{"compound": "CaLaNiAu", "space_group": "#38", "method": "r²SCAN", "abs. cross section per particle volume (small sphere in water, 400–700 nm) [μm²/μm³]": 21, "abs. cross section per particle volume (small sphere in water, 700–1350 nm) [μm²/μm³]": 6.4}
{"compound": "MgNiGeO₄", "space_group": "#74", "method": "HSE06", "theoretical minimum direct energy gap [eV]": 4.17}
{"compound": "Hf₂V₄Ga₃N₃", "space_group": "#15", "method": "r²SCAN", "formation energy from the elements [eV per atom]": -1.0}
{"compound": "C2H7IN6", "space_group": "Pna21", "method": "r²SCAN+rVV10 shifted to the HSE06 gap", "n (E ∥ a, λ = 589 nm)": 1.80, "index of refraction along b at a wavelength of 589 nm": 1.74, "refractive index n in the crystallographic c direction at λ = 589 nm": 1.71}
{"compound": "RbCdPuBr6", "space_group": "P-31c", "method": "r²SCAN+rVV10", "saturation magnetization [T]": 0.17}
{"compound": "La₂Pt₃In₅", "space_group": "#36", "method": "r²SCAN", "formation energy from the elements [eV per atom]": -0.9}
{"compound": "Sr₆Au₅As", "space_group": "#71", "method": "r²SCAN", "lightness (L*)": 73, "a* value": -4, "CIELAB b*": 14, "C* (CIELAB color)": 14}
{"compound": "Mo₄GaGeC₂", "space_group": "#187", "method": "r²SCAN", "average volume per atom [A^3/atom]": 13}